Relaxed structures from a DFT study of Ga on P's site at the In core of the 30° Shockley partial in InP (F-43m)

They can include metastable forms and reference structures, such as a clean host or a free molecule. Learned potentials proposed many of the starting structures, and made any amorphous part.

The defect in the dipole's cell (GaIn288P287, charge -1, net moment 1 μB), relaxed in r2SCAN:
576
Lattice="22.3452 -20.4671 0.9988 21.172 20.4671 -0.9253 0 0 16.707" pbc="T T T"
P 13.013 9.77 -0.387
In 27.546 7.217 -0.262
P 27.509 9.775 -0.258
In 15.433 10.637 -0.267
In 29.904 10.64 -0.342
P 17.892 6.389 -0.227
P 25.139 6.372 -0.2
In 20.31 7.23 -0.194
P 20.28 9.784 -0.205
In 22.693 10.63 -0.202
P 15.466 13.196 -0.243
P 22.696 13.186 -0.159
In 17.888 14.043 -0.162
In 25.1 14.037 -0.196
P 17.989 16.599 -0.053
P 25.131 16.592 -0.11
In 15.858 0.442 0.031
In 20.402 17.47 -0.041
P 13.52 -0.48 0.139
In 27.99 -2.99 0.219
In 13.545 -3.035 0.292
P 33.003 -3.763 0.41
In 11.173 -6.569 0.486
In 32.968 -6.346 0.484
P 11.224 -4.053 0.495
P 8.733 -7.284 0.622
In 6.346 -3.005 0.742
In 35.448 -2.93 0.861
P 6.395 -0.442 0.877
In 4.062 0.471 0.999
P 42.978 -0.439 1.111
In 40.583 0.427 1.181
P 4.409 3.006 1.249
P 35.636 -0.389 1.284
In 6.86 3.838 1.306
P 6.923 6.393 1.421
In 35.925 3.896 1.531
P 9.976 -0.638 1.633
P 35.965 6.448 1.564
In 9.362 7.212 1.618
P 11.893 2.92 1.719
P 33.522 3.128 1.685
In 31.143 7.282 1.699
P 31.126 9.831 1.73
In 11.801 10.671 1.673
In 14.304 3.823 1.847
P 14.248 6.375 1.773
P 28.758 6.384 1.82
P 16.654 9.787 1.831
In 26.307 10.628 1.836
P 19.179 2.976 1.95
P 26.424 2.967 1.945
In 28.826 3.821 1.873
P 21.52 6.378 1.901
In 16.669 7.231 1.854
In 23.932 7.223 1.888
P 23.9 9.78 1.882
In 19.072 10.634 1.886
P 19.092 13.191 1.93
P 26.302 13.184 1.877
In 21.504 14.044 1.942
P 31.271 -0.457 1.959
In 21.593 3.823 1.961
P 21.577 16.602 2.043
In 23.982 17.469 2.009
P 24.171 -0.441 2.098
In 12.245 0.411 2.143
In 19.343 0.427 2.127
In 26.575 0.41 2.053
P 16.942 -0.428 2.181
P 19.536 -17.478 2.306
In 21.94 -16.616 2.256
P 22.007 -14.058 2.338
In 24.423 -13.207 2.343
In 21.992 -6.392 2.338
P 21.92 -3.836 2.258
P 29.231 -3.837 2.342
In 17.096 -2.981 2.295
In 24.336 -2.993 2.262
In 33.517 0.657 2.327
In 17.198 -13.191 2.402
P 17.198 -10.636 2.429
P 24.445 -10.648 2.372
In 19.607 -9.792 2.377
In 26.868 -9.802 2.415
P 19.579 -7.237 2.358
P 26.857 -7.244 2.381
In 14.748 -6.406 2.448
P 14.703 -3.848 2.407
In 31.657 -2.955 2.404
In 29.285 -6.395 2.453
In 9.962 -3.103 2.478
P 31.729 -10.683 2.562
In 12.37 -9.821 2.567
P 12.352 -7.27 2.61
P 34.168 -7.225 2.618
In 7.529 -6.437 2.718
In 36.601 -6.399 2.837
P 7.56 -3.885 2.779
In 7.827 0.433 2.805
P 36.669 -3.839 2.944
In 39.112 -3.009 3.032
P 2.982 -0.438 3.108
P 39.376 -0.457 3.246
In 0.593 0.437 3.172
In 36.98 0.371 3.359
P 8.136 2.932 3.378
P 37.1 2.96 3.577
In 10.594 3.73 3.745
P 10.585 6.311 3.73
In 34.768 7.271 3.669
In 32.376 3.982 3.8
P 32.34 6.513 3.793
In 13.002 7.216 3.84
P 13.007 9.786 3.784
In 29.922 10.656 3.83
P 30.03 2.967 3.95
In 27.551 7.241 3.906
P 27.519 9.797 3.915
In 15.43 10.641 3.91
P 15.454 13.202 3.943
P 15.528 2.966 3.971
In 17.953 3.819 4.026
In 25.214 3.822 4.025
P 17.887 6.375 3.954
P 25.147 6.38 3.972
In 20.306 7.223 3.987
P 20.285 9.78 3.975
In 22.698 10.632 3.977
P 22.714 13.192 4.019
In 17.878 14.043 4.02
In 25.122 14.051 3.982
In 30.12 0.383 4.082
P 22.81 2.972 4.055
P 17.948 16.6 4.129
P 25.197 16.613 4.067
In 20.365 17.464 4.136
P 27.726 -0.452 4.179
P 20.575 -0.437 4.2
In 15.66 0.423 4.235
In 22.97 0.42 4.176
P 23.135 -17.471 4.342
In 25.554 -16.608 4.345
In 20.71 -2.989 4.338
In 18.317 -16.629 4.402
P 25.63 -14.052 4.436
In 20.795 -13.208 4.432
P 23.205 -7.241 4.433
In 18.373 -6.395 4.448
P 18.309 -3.841 4.376
P 25.557 -3.845 4.367
In 27.982 -2.996 4.405
P 13.22 -0.436 4.369
P 18.387 -14.064 4.476
In 28.055 -13.203 4.502
P 20.811 -10.648 4.463
P 28.092 -10.642 4.516
In 15.997 -9.8 4.528
In 23.226 -9.799 4.456
P 15.97 -7.247 4.519
In 25.628 -6.4 4.459
P 32.994 -3.73 4.541
In 13.473 -2.987 4.475
P 13.596 -10.652 4.625
In 30.523 -9.789 4.631
P 30.533 -7.218 4.567
In 11.11 -6.359 4.672
In 32.958 -6.312 4.673
P 11.056 -3.767 4.69
P 8.729 -7.257 4.798
In 6.437 -2.998 4.91
In 35.458 -2.974 5.041
P 6.744 -0.439 4.999
In 4.299 0.43 5.141
In 33.587 0.65 5.127
P 42.886 -0.442 5.298
In 40.492 0.426 5.381
P 4.449 2.985 5.415
P 35.836 -0.469 5.491
In 6.886 3.822 5.465
P 6.934 6.383 5.585
In 35.95 3.891 5.681
P 35.973 6.443 5.743
In 9.366 7.214 5.787
P 11.841 2.886 5.925
P 33.561 3.104 5.858
P 14.231 6.356 5.948
In 31.136 7.296 5.899
P 31.123 9.841 5.912
In 11.796 10.684 5.85
In 14.274 3.794 6.032
In 28.804 3.845 6.007
P 28.749 6.403 5.989
In 16.656 7.221 6.029
P 16.647 9.78 6.006
In 26.307 10.62 6.016
P 19.189 2.976 6.125
P 26.411 2.972 6.117
In 21.602 3.821 6.139
P 21.525 6.376 6.078
In 23.937 7.219 6.063
P 23.9 9.776 6.061
In 19.067 10.628 6.06
P 19.091 13.186 6.102
P 26.297 13.175 6.061
In 21.504 14.043 6.112
P 31.454 -0.38 6.157
P 21.58 16.602 6.199
In 23.986 17.478 6.162
P 16.967 -0.438 6.28
P 24.136 -0.445 6.287
In 19.362 0.426 6.264
In 26.529 0.416 6.253
In 21.922 -16.615 6.434
P 21.909 -3.84 6.439
In 24.321 -2.996 6.435
P 19.514 -17.48 6.481
P 22 -14.056 6.515
In 24.414 -13.197 6.521
P 24.445 -10.64 6.548
P 19.575 -7.238 6.541
In 21.988 -6.395 6.517
P 14.706 -3.857 6.535
P 29.253 -3.81 6.513
In 17.098 -2.989 6.454
In 17.202 -13.191 6.577
P 17.199 -10.635 6.613
In 19.607 -9.793 6.557
In 26.87 -9.792 6.597
P 26.865 -7.233 6.559
In 14.754 -6.412 6.606
In 29.294 -6.371 6.639
In 31.685 -2.907 6.565
In 12.103 0.404 6.564
P 31.729 -10.681 6.739
In 12.37 -9.823 6.704
P 12.355 -7.274 6.7
P 34.155 -7.213 6.797
In 7.524 -6.452 6.908
In 9.926 -3.102 6.92
In 36.589 -6.397 7.032
P 7.529 -3.905 7.002
P 36.64 -3.841 7.153
In 39.078 -2.997 7.222
P 3.01 -0.427 7.192
In 7.683 0.448 7.233
In 0.612 0.436 7.283
P 39.309 -0.441 7.469
In 36.911 0.446 7.617
P 8.092 2.966 7.581
P 9.933 -0.629 7.745
P 37.097 3.007 7.764
In 34.757 7.284 7.841
In 10.562 3.747 7.941
P 10.575 6.322 7.907
In 32.365 3.901 7.953
P 32.35 6.458 7.959
In 12.997 7.218 8.012
P 13.004 9.784 7.953
In 29.905 10.641 8.013
P 15.555 2.974 8.142
P 29.985 3.033 8.104
P 17.893 6.389 8.129
In 27.546 7.218 8.094
P 27.51 9.776 8.097
In 15.427 10.641 8.086
P 15.453 13.199 8.125
In 30.155 0.491 8.17
P 22.81 2.966 8.239
In 17.968 3.839 8.196
In 25.218 3.816 8.21
P 25.14 6.373 8.154
In 20.312 7.229 8.162
P 20.281 9.784 8.152
In 22.694 10.628 8.153
P 22.697 13.185 8.197
In 17.877 14.045 8.192
In 25.101 14.035 8.159
P 25.132 16.591 8.244
P 27.77 -0.432 8.317
P 17.971 16.601 8.284
In 20.388 17.468 8.303
P 20.532 -0.432 8.389
In 15.859 0.442 8.386
In 22.939 0.412 8.369
P 23.141 -17.474 8.505
In 25.561 -16.612 8.502
P 25.548 -3.839 8.531
In 20.698 -2.985 8.519
P 13.522 -0.48 8.493
In 18.326 -16.621 8.586
P 25.632 -14.056 8.6
In 20.796 -13.206 8.612
P 20.814 -10.647 8.64
In 23.227 -9.798 8.635
P 23.208 -7.242 8.608
In 18.36 -6.39 8.627
In 25.629 -6.394 8.634
P 18.29 -3.833 8.557
In 13.547 -3.035 8.648
In 27.969 -2.983 8.563
P 18.389 -14.059 8.655
In 28.061 -13.216 8.669
P 28.092 -10.653 8.691
In 15.981 -9.794 8.705
P 15.951 -7.237 8.7
P 30.529 -7.221 8.747
P 32.951 -3.72 8.702
P 13.57 -10.625 8.8
In 30.52 -9.79 8.81
In 11.173 -6.568 8.84
In 32.951 -6.297 8.867
P 11.225 -4.052 8.851
P 8.734 -7.284 8.976
In 6.346 -3.006 9.096
In 35.396 -2.938 9.242
P 6.396 -0.443 9.229
In 4.061 0.469 9.351
P 42.967 -0.44 9.457
In 40.569 0.421 9.528
P 35.626 -0.396 9.65
P 4.407 3.002 9.602
In 6.859 3.834 9.659
P 6.92 6.387 9.774
In 35.921 3.89 9.87
P 35.965 6.443 9.911
P 9.977 -0.638 9.987
P 33.522 3.119 10.04
In 9.359 7.209 9.969
In 11.792 10.688 10.02
P 11.892 2.921 10.071
P 14.244 6.381 10.119
In 31.144 7.284 10.055
P 31.127 9.832 10.085
In 14.302 3.828 10.197
In 28.825 3.826 10.234
P 28.759 6.389 10.177
In 16.666 7.235 10.207
In 23.934 7.222 10.244
P 16.648 9.791 10.185
P 23.901 9.779 10.238
In 19.067 10.638 10.239
In 26.308 10.626 10.193
P 26.302 13.183 10.232
P 31.232 -0.409 10.262
P 19.182 2.976 10.305
P 26.425 2.967 10.301
In 21.596 3.822 10.317
P 21.522 6.377 10.257
P 19.086 13.195 10.282
In 21.499 14.045 10.294
In 26.58 0.41 10.409
P 21.568 16.603 10.389
In 23.976 17.468 10.358
P 16.945 -0.428 10.536
P 24.174 -0.442 10.454
In 12.245 0.412 10.497
In 19.346 0.427 10.483
In 21.934 -16.62 10.606
P 21.923 -3.837 10.612
In 24.34 -2.995 10.615
P 19.531 -17.483 10.654
P 22.003 -14.061 10.69
In 24.418 -13.21 10.695
P 24.44 -10.652 10.724
In 19.607 -9.793 10.729
P 19.579 -7.237 10.71
P 26.851 -7.247 10.731
In 21.992 -6.392 10.69
P 29.203 -3.828 10.654
In 17.099 -2.981 10.651
In 33.494 0.64 10.68
In 17.196 -13.192 10.753
P 17.198 -10.637 10.781
In 26.862 -9.804 10.77
In 14.749 -6.405 10.802
In 29.279 -6.382 10.818
P 14.706 -3.848 10.762
In 9.962 -3.102 10.833
In 31.625 -2.895 10.752
P 31.726 -10.69 10.916
In 12.371 -9.82 10.922
P 12.353 -7.269 10.965
P 34.136 -7.221 10.989
In 7.53 -6.437 11.073
P 7.56 -3.885 11.133
In 36.562 -6.377 11.198
In 7.826 0.431 11.159
P 36.649 -3.824 11.32
In 39.088 -3.014 11.375
P 2.977 -0.439 11.459
In 0.585 0.433 11.52
P 39.381 -0.461 11.597
In 36.995 0.392 11.706
P 8.135 2.929 11.732
P 37.104 2.978 11.919
In 34.771 7.266 12.02
In 10.592 3.729 12.098
P 10.584 6.309 12.082
P 32.343 6.511 12.146
P 13.001 9.784 12.13
In 32.38 3.978 12.154
In 13 7.218 12.188
In 29.922 10.656 12.185
P 15.525 2.969 12.322
P 30.033 2.968 12.308
P 17.885 6.376 12.306
P 25.149 6.378 12.329
In 20.304 7.225 12.339
In 27.554 7.236 12.267
P 20.282 9.782 12.326
P 27.521 9.793 12.272
In 15.42 10.65 12.262
In 22.696 10.634 12.329
P 15.445 13.209 12.29
In 25.12 14.051 12.334
In 30.133 0.381 12.422
P 22.814 2.97 12.412
In 17.952 3.82 12.378
In 25.219 3.819 12.383
P 22.711 13.194 12.37
In 17.866 14.05 12.372
P 25.191 16.613 12.418
P 27.736 -0.454 12.534
In 22.977 0.417 12.533
P 17.944 16.607 12.475
In 20.36 17.464 12.485
P 20.58 -0.437 12.556
In 15.66 0.426 12.587
P 23.127 -17.477 12.693
In 25.545 -16.618 12.697
P 18.314 -3.841 12.732
P 25.562 -3.845 12.722
In 20.717 -2.989 12.695
In 27.994 -3.003 12.737
P 13.22 -0.436 12.722
In 18.32 -16.621 12.751
P 18.389 -14.058 12.829
P 25.618 -14.064 12.788
In 20.796 -13.206 12.785
P 20.81 -10.646 12.816
In 23.225 -9.799 12.809
P 23.204 -7.242 12.786
In 18.375 -6.395 12.802
In 25.627 -6.402 12.809
Ga 33.034 -3.656 12.796
In 13.473 -2.986 12.829
In 28.042 -13.222 12.854
P 28.07 -10.669 12.868
In 15.998 -9.8 12.881
P 30.51 -7.27 12.913
P 15.972 -7.247 12.873
P 13.598 -10.655 12.977
In 30.497 -9.816 12.981
In 11.111 -6.36 13.026
P 11.056 -3.768 13.044
In 32.903 -6.248 13.067
P 8.729 -7.257 13.152
In 6.433 -2.999 13.263
P 6.74 -0.44 13.353
In 35.425 -2.896 13.467
In 4.294 0.427 13.493
In 33.625 0.625 13.481
P 42.886 -0.442 13.652
In 40.493 0.428 13.733
P 4.445 2.981 13.768
In 6.883 3.817 13.818
P 35.91 -0.401 13.867
P 6.931 6.376 13.937
In 35.951 3.888 14.032
P 35.975 6.442 14.095
In 9.363 7.207 14.141
P 33.565 3.091 14.207
In 11.803 10.661 14.214
P 11.84 2.886 14.279
P 14.228 6.358 14.3
P 28.754 6.39 14.349
In 31.138 7.293 14.252
P 31.124 9.839 14.266
In 14.273 3.796 14.385
In 28.815 3.827 14.373
P 21.524 6.376 14.43
In 16.653 7.222 14.381
In 23.936 7.22 14.416
P 16.644 9.781 14.354
P 23.899 9.777 14.413
In 19.064 10.631 14.412
In 26.306 10.621 14.369
P 26.295 13.176 14.414
P 31.476 -0.397 14.505
P 19.188 2.976 14.478
P 26.417 2.967 14.475
In 21.601 3.821 14.491
P 19.09 13.189 14.45
In 21.503 14.046 14.464
In 23.983 17.478 14.515
P 16.966 -0.437 14.632
P 24.148 -0.446 14.646
In 19.361 0.426 14.616
In 26.544 0.409 14.607
P 21.576 16.604 14.552
P 19.512 -17.477 14.833
In 21.919 -16.616 14.786
P 21.921 -3.838 14.797
In 17.099 -2.989 14.806
In 24.337 -2.997 14.793
P 21.998 -14.057 14.869
In 17.203 -13.189 14.93
In 24.411 -13.199 14.874
P 24.44 -10.643 14.902
In 19.608 -9.792 14.911
In 26.865 -9.798 14.946
P 19.578 -7.236 14.896
P 26.857 -7.24 14.913
In 21.991 -6.394 14.871
P 14.706 -3.857 14.888
P 29.248 -3.827 14.868
In 12.102 0.404 14.918
P 17.2 -10.634 14.966
In 14.754 -6.413 14.959
In 29.292 -6.393 14.968
In 31.686 -2.929 14.996
P 31.729 -10.694 15.088
In 12.371 -9.826 15.057
P 12.356 -7.276 15.053
P 34.166 -7.257 15.142
In 7.523 -6.452 15.261
In 9.924 -3.102 15.272
In 36.577 -6.388 15.379
P 7.527 -3.904 15.354
P 36.694 -3.83 15.509
P 3.01 -0.427 15.547
In 39.108 -2.991 15.59
In 0.612 0.437 15.637
In 7.681 0.448 15.586
P 39.332 -0.434 15.834
P 8.091 2.965 15.935
In 36.951 0.496 15.983
P 9.932 -0.629 16.097
P 37.109 3.044 16.13
In 34.758 7.279 16.194
In 10.561 3.746 16.296
In 32.37 3.896 16.296
P 10.576 6.32 16.263
P 32.351 6.454 16.312
In 13.001 7.208 16.374
In 30.185 0.441 16.54
P 15.554 2.975 16.495
P 30.001 2.996 16.469
In 17.966 3.839 16.548
P 22.808 2.967 16.591
In 25.217 3.815 16.561
P 20.531 -0.432 16.741
P 27.786 -0.441 16.681
In 22.939 0.413 16.719
P 23.139 -17.473 16.858
In 18.34 -16.607 16.943
In 25.56 -16.612 16.855
P 18.29 -3.833 16.91
P 25.565 -3.84 16.899
In 20.699 -2.985 16.871
P 25.632 -14.056 16.954
P 18.396 -14.047 17.01
In 20.801 -13.2 16.966
In 28.061 -13.218 17.02
P 28.092 -10.655 17.042
P 20.817 -10.642 16.995
In 23.23 -9.795 16.989
P 23.21 -7.239 16.965
In 18.36 -6.39 16.981
In 25.631 -6.396 16.987
In 15.981 -9.795 17.059
P 15.951 -7.237 17.054
P 30.531 -7.228 17.092
P 13.571 -10.629 17.154
In 30.521 -9.798 17.153
